Simulation summary

r2SCAN run on substitutional Mn on Sc sites at the Al3Sc(111)/O-terminated α-quartz SiO2(0001) coincidence interface, solute coverage 1 atom per 0.87 nm², 3:4 coincidence cell, 30° rotation, SiO2 strained 1.7% and 1.7% (remark: this method missed its lab check; an idealized interface, with no sites tried inside the SiO2; the partner has distorted; a lower structure may exist; the conductor would break within itself first; the fracture surfaces are metastable; the bare oxygen-rich face may have a lower form) finished: solute-induced change in the work of separation per solute atom in the Rice-Wang model, solute on the Al3Sc side after fracture (negative = embrittling) = -0.57 eV, change in work of separation per unit area, solute on the Al3Sc fracture surface = -0.11 J m-2
transition-state theory on optB88-vdW//r²SCAN+rVV10 run on methylated amorphous SiO2 (a model of SiOCH), with 2.8 Si-CH3 and 1.4 OH per nm², reaction OH* + iPrOH → OiPr* + H2O (iPrOH = isopropanol), 1.45 nm² cell, gas at 10 Pa (remark: r2SCAN+rVV10 missed its lab check on sticking probabilities; one patch of a glass that a learned potential made; the slab may have a lower form) finished: kB T² d ln k/dT for the reaction from the adsorbed state at 250 °C = 1.27 eV, log10(k/s⁻¹) from the adsorbed state at 250 °C = -0.8, log10 of the backward rate constant (s⁻¹) at 250 °C = 0.8, log10 of the reactive sticking probability at 250 °C = -9.6
harmonic transition-state theory on optB88-vdW//rev-vdW-DF2 run on the reaction CH3C* + O* → CH2C* + OH* on Ir(111) (remark: the same calculation in rev-vdW-DF2 missed its lab check on barriers) finished: common logarithm of the rate constant of the forward reaction in s⁻¹ per site, at 200 °C and unit coverages = -4.3, common logarithm of the rate constant of the forward reaction in s⁻¹ per site, at 300 °C and unit coverages = -1.4, common logarithm of the rate constant of the forward reaction in s⁻¹ per site, at 400 °C and unit coverages = 0.7, base-10 logarithm of the per-site reverse rate constant in s⁻¹ at 300 °C and unit coverages = 3.4
HISS run on baddeleyite-type hafnium(IV) oxide, carbon–hydrogen complex (C_{O}–H_{i}), at the O site with 3 Hf neighbors (average distance 2.08 Å), spin moment 0 μB in the +3 charge state and 1 μB in the +2 charge state, with the +3 charge state in a metastable structure (remark: it has rearranged away from the named sites; one charge is never the lowest (negative U); one vibration describes it poorly; such values missed their lab check) finished: Huang-Rhys parameter for charge state +3, from the relaxed geometry of charge state +2 = 34, effective vibrational energy ħΩ of the charge +3 state along the +3/+2 configuration coordinate = 67 meV, effective vibrational energy ħΩ of the charge +2 state along the +3/+2 configuration coordinate = 41 meV
HSE06 run on 4H-carborundum, boron–vacancy complex (B_{C}–v_{C}), lowest-energy structure on the migration pathway (remark: a rival form or path lies close; not checked against measurements) finished: lowest principal value of the elastic dipole tensor for q = +1, EF = E_VBM (positive = expansive) = 4.1 eV, elastic dipole P_mid (intermediate eigenvalue, positive for outward expansion of the crystal), charge +1, EF = VBM = 4.9 eV, highest elastic dipole principal value for the defect with charge +1, Fermi level at the top of the valence band (expansion positive) = 8.5 eV
LAK on r²SCAN geometries run on low-density a-InGaZnO4 (ρ = 4.75 g/cm³), O atom (bonded to 1 In and 2 Ga; 2.82 Å from the defect) at an O vacancy holding one H (charge -1; as H on metal; the missing O was bonded to 1 In, 2 Ga and 1 Zn; nearest metals Ga at 1.9 Å, Ga at 2.2 Å, In at 2.3 Å, Ga at 2.9 Å and Zn at 3.0 Å) (remark: such values missed their lab check; a learned potential made the glass; metals trap two of the electrons, and in HSE06 such forms are almost never as stable as charge +1) finished: ¹⁷O quadrupolar coupling constant C_Q = 5.16 MHz
PBEsol run on otherwise H-passivated Si(001)-(2×1) surface, band of the bend of GeH bonded to Ge and two Si (2 modes per cell) at the reacting site after the step NH3(g) → NH2* + H* (at the two atoms of one dimer (bare Ge and bare Ge)), computational cell 2.4 nm² in area (remark: the product may have lower forms) finished: intensity-weighted ⟨ν̃_harm⟩ = 534 cm^-1
HISS run on AlN (aluminium nitride), nitrogen-on-aluminum antisite (N_{Al}), spin-polarized, total moment 2 μB at charge state -2 and 1 μB at charge state -3, not the lowest-energy structure but a metastable one at charge state -3 (remark: such values missed their lab check) finished: Franck–Condon shift dFC in charge state -2, from the geometry of charge state -3 = 1.48 eV, Huang-Rhys parameter for charge state -2, from the relaxed geometry of charge state -3 = 38, effective vibrational energy ħΩ of the charge -2 state along the -2/-3 configuration coordinate = 35 meV, Franck–Condon shift dFC in charge state -3, from the geometry of charge state -2 = 1.76 eV, Huang-Rhys parameter for charge state -3, from the relaxed geometry of charge state -2 = 24, effective vibrational energy ħΩ of the charge -3 state along the -2/-3 configuration coordinate = 71 meV
r2SCAN run on oxygen segregated at the Cu(111)∥Al-terminated wz-AlN(0001) coincidence interface, solute coverage 1 atom per 0.72 nm², 13:9 coincidence cell, 13.9° rotation, AlN strained -2.2% and -2.2% (remark: not checked against measurements; an idealized interface, with no sites tried inside the AlN) finished: minimum segregation energy over all sites, relative to an interstitial site in bulk Cu (negative if bound) = -2.54 eV
HSE06 + transition-state theory with r²SCAN prefactors run on H_i in a-In-Ga-Zn-O (In:Ga:Zn = 2:2:1), structure 3, 168 atoms per cell (remark: a learned potential made the glass; the activation energy is too high, to judge by measurements) finished: defect diffusivity at 100 °C in charge state +1, as log10(D in cm²/s) = -18.3, defect diffusivity at 200 °C in charge state +1, as log10(D in cm²/s) = -14.8, defect diffusivity at 300 °C in charge state +1, as log10(D in cm²/s) = -12.6, defect diffusivity at 400 °C in charge state +1, as log10(D in cm²/s) = -11.0
r²SCAN ΔSCF run on amorphous SiO2 film with Ru(0001) top and bottom electrodes and 1.1 × 10¹⁴ cm⁻² of extra oxygen, O atom (bonded to 2 Si at 1.64 to 1.65 Å with an angle of 129°; 3.2 Å into the amorphous SiO2 from the electrode's outer plane) in a stack (remark: atoms' shifts narrowly missed their lab check; one small model of the interface; the shift's zero is unsure by a few tenths of an eV) finished: O 1s peak shift toward higher binding energy from the average position in a-SiO2 at 3 to 5.5 Å from the metal surface = -0.63 eV
rev-vdW-DF2//PBE0-D3(BJ) run on gas-phase reaction Al(CH3CH(CH3)O)Cl2 → Al(CH3CH(CH3)O)Cl + Cl (remark: not checked against measurements) finished: reaction enthalpy at 298 K = 468.4 kJ/mol
RPBE on r²SCAN geometries run on substitutional tin on an tungsten site in a-W4N, unweighted average over sites (remark: not checked against measurements; a learned potential made the glass; only 1 site gave a value; sites were chosen for an easy hop of the host's atom) finished: Em into a neighbouring V_W = 0.39 eV, Ea(vacancy hop) − Ea(W self-hop), from barrier difference minus vacancy binding = -1.66 eV
scalar-relativistic r²SCAN run on neutral Ga atom interacting with a neutral Bi atom in vacuum, in the lowest electronic state located finished: E(HOMO) at a distance of 2.4 Å = -4.74 eV
LC-ωPBE-D3(BJ)/SMD//B3LYP-D4 run on the aqueous oxidation of the Si-P bond of SiH2(OH)-PH2 (a cluster model of phosphorus-doped silicon) by HO2⁻, 3 further explicit waters, etchant at 1 mol/L, multistep oxidation (remark: this method missed its lab check) finished: Gibbs free energy of association of the separated reactants into the reactant complex at 25 °C = -14.9 kJ/mol, activation free energy from the separated reactants to the first transition state (Si–O bond formation) at 25 °C = 25.4 kJ/mol, ΔG(INT) vs. separated reactants (adduct, 25 °C) = 4.1 kJ/mol, free energy of the second transition state (formation of the P-O bond, cleavage of the Si-P and O-O bonds and hydrogen transfer) with respect to the isolated reactants at 25 °C = 59.6 kJ/mol, Gibbs energy ΔG of the post-reactive complex relative to the reactants at infinite separation (25 °C) = -407.6 kJ/mol
HSE06 ΔSCF on r²SCAN+rVV10 geometries run on bare Ge(100), with buckled dimers (p(2×2)), Mo atom (bonded to 2 O and 2 Cl, and to Ge of the surface) of intact adsorbed MoO2Cl2, coverage 0.78 per nm² (remark: its lab check passed, but had no case like this; its calibration, in a metal, may not carry over; less sure, as electrons probably drifted into a level that the hole pulls down; less sure for a transition metal in a compound) finished: Mo 3d5/2 binding energy (referenced to the vacuum level of the adsorbate-free surface, calibrated to one measured line) = 235.91 eV